DFT results

An interstitial F atom in C-type yttria was studied in HSE06 (remark: the guest may have taken a host atom's site), where its r_min(F–Y), charge state q = +1 equals 2.31 Å.